Calculated properties

compound, space group, functional, result
HfZrAu2Al2, Amm2, r²SCAN, ρ_calc 10.75 g/cm3; avg. distance from Zr to its 14 NNs 3.101 angstrom; avg. distance from Hf to its 14 NNs 3.070 angstrom
LuScTa2O8, P2, r²SCAN, ρ_calc 8.102 g/cm3; average nearest-neighbor distance 1.966 angstrom; cell parameter a 4.919 angstrom; lattice parameter b 5.714 angstrom; c-axis length 5.180 angstrom; β (conventional cell) 92.49 deg
TaRuCoMg, F-43m, r²SCAN, ρ_calc 10.66 g/cm3; average nearest-neighbor distance 2.643 angstrom; cell parameter a 6.105 angstrom; average distance from the Mg site to its 8 nearest neighbors 2.643 angstrom
TiSi4C5, Cm, GGA-PBEsol, ρ_calc 3.381 g/cm3; average nearest-neighbor distance 1.751 angstrom; cell parameter a 9.864 angstrom; lattice parameter b 2.929 angstrom; c-axis length 8.110 angstrom; β (conventional cell) 112.6 deg